When ZrTiTe4 (C2/m) (under 2 GPa) is calculated with HSE06+D3(BJ), the calculated band gap is 0.00 eV.
We ran r2SCAN meta-GGA on Hf2NSe (P63/mmc) and found that its phonon-limited resistivity at 300 K is 39.1 μΩ cm.
When AgZnVO4 (I-4) is calculated with HSE06 hybrid DFT (remark: without LO-TO splitting), the highest zone-center phonon is 890 cm⁻¹.
We ran r2SCAN+rVV10 on Sc2PbSb (R-3m) and found that its volume is 25.6 Å³ per atom.